PBEsol+D3(BJ) gives a (100) slab of tetragonal ordered Sn0.5Si0.5O2 (space group P-421m, No. 113) (4.5 Å thick film) an ionisation energy of 7.91 eV. DFT-PBE predicts that neutral C at an interstitial site (C_i) in B2 IrGa (32-atom cell, Ir-rich growth conditions) (remark: doubtful: it includes the strain energy of another functional's geometry) has an energy of formation of 5.13 eV. Experimentally, Mg0.5Zn0.5O (alloy) has a band gap of 4.5 eV (film). rSCAN predicts that trigonal ordered Mg0.5Zn0.5O (space group P3m1, No. 156) has a theoretical widest band gap in the vicinity of the Fermi level of 2.030 eV and a theoretical HOMO-LUMO gap of 2.030 eV. rev-vdW-DF2 gives a sheet of SnMoO5 (space group P21/m) (2 layers) an ionisation energy of 8.46 eV. AM05 predicts that monoclinic Tl2Ti2AsPSe10 (space group Cm, No. 8) has a heat of formation of -0.54 eV per atom. r²SCAN+rVV10 gives the (100) surface of Nb2Mo3 (space group C2/m) (13.0 Å film) (remark: doubtful: it includes the strain energy of another functional's geometry) a surface formation energy of 3.41 J m⁻². DFT-PBEsol gives a (100) slab of tetragonal ZrLi (space group P4/nmm, No. 129) (4.5 Å thick film) a surface formation energy of 1.31 J m⁻². HSE03 gives a two-dimensional crystal of orthorhombic CrSBr (space group Pmmn, No. 59) (number of layers: 1) an EA of 5.17 eV. LAK predicts that a sheet of Ge4H (with Cl for the outermost H) has an ionisation energy of 6.15 eV. RPBE gives cubic KNaSbNbO6 (space group F-43m, No. 216) a Γ-point frequency of the computational cell's topmost phonon branch of 810.6 1/cm. DFT-PBEsol predicts that orthorhombic ThAu2Al2 (space group Cmme, No. 67) has a DOS near E_F (about ±0.4 eV) of 0.420 states/eV per atom. DFT-PBE predicts that Ti8C2SeS (space group C222) has a theoretical bandgap of 0.00 eV. r²SCAN+SOC predicts that tetragonal Na4ZnHg3As4 (space group I-42m, No. 121) (remark: doubtful: it includes the strain energy of another functional's geometry) has a heat of formation of -0.34 eV per atom. DFT-r2SCAN gives triclinic Fe4Pt4Ni3Pd (space group P1, No. 1) (remark: doubtful: it includes the strain energy of another functional's geometry) an energy relative to the composition-weighted average of FePtNi and FePtPd in their Cm forms of 6.863 meV per atom. rSCAN gives auricupride (AuCu3) a DOS near E_F (about ±0.2 eV) of 0.274 states/eV per atom. DFT-PBE predicts that a (100) slab of tetragonal CuZnAl4 (space group I422, No. 97) (6.2 Å thick film) has a work function of 4.32 eV. rev-vdW-DF2 gives tetragonal HfZr2N3 (space group I4/mmm, No. 139) a DOS near E_F (about ±0.4 eV) of 0.319 states/eV per atom. DFT-PBE gives neutral H at an interstitial site (H_i) in rhombohedral ordered AlAs0.5Sb0.5 (space group R3m, No. 160) (supercell size: 28 atoms, reference: pure elements) (remark: doubtful) an energy of formation of 1.01 eV. Measurements on ZnTe (F-43m) find a surface energy of 0.56 J/m² ((110) face, fracture energy, fracture experiments). DFT-PBEsol predicts that a (11-20) slab of wurtzite ZnTe (space group P63mc, No. 186) (6.4 Å thick film) has a surface formation energy of 0.31 J m⁻². DFT-PBE gives the (11-20) surface of MoRu (space group P-6m2) (6.9 Å film) a surface formation energy of 2.67 J m⁻². Experimentally, Ca3PI3 (I4132) has a = 12.315 Å. DFT-PBEsol gives cubic Ca3PI3 (space group I4132, No. 214) a cell length a of 12.19 Å. DFT-PBE predicts that CdHgZnTe3 (space group Imm2) (remark: doubtful: the gap is so narrow that the bands may be inverted) has a harmonic mean of the directional hole effective masses of 0.061 mₑ. PBE+D4 predicts that rhombohedral Hg2PBr (space group R3m, No. 160) has a DOS near E_F (about ±0.2 eV) of 0.111 states/eV per atom. DFT-PBE predicts that a neutral Cu vacancy (VCu) (9-fold site) in tetragonal Cu2Sb (space group P4/nmm, No. 129) (simulation box of 24 atoms) has a DOS near E_F (about ±0.4 eV) of 0.328 states/eV per atom.